Computed values

Task: estimate the ωB97X-D3(BJ) result for gaseous Ti(NHMe)(OMe)3 (name: trimethoxo(methylamido)titanium).
Answer: largest O–Ti–O bond angle 114 deg

Q: What does ωB97X-D3(BJ) give for gaseous TiF(OH)3⁺ (doublet, cation of: fluorotrihydroxotitanium)?
A: The largest O–Ti–O bond angle is 118 deg.

Task: estimate the ωB97X-D3(BJ) result for gaseous Ti(NHMe)(OMe)3⁻ (doublet, anion of: trimethoxo(methylamido)titanium).
Answer: largest O–Ti–O bond angle 116 deg

Q: What does ωB97X-D3(BJ) give for gaseous Ti(NMe2)(OH)3⁻ (doublet, anion of: (dimethylamido)trihydroxotitanium)?
A: The largest O–Ti–O bond angle is 115 deg.

Q: What does ωB97X-D3(BJ) give for gaseous Ti(C5Me5)(OMe)3⁺ (doublet, cation of: trimethoxo(pentamethylcyclopentadienyl)titanium)?
A: The largest O–Ti–O bond angle is 110 deg.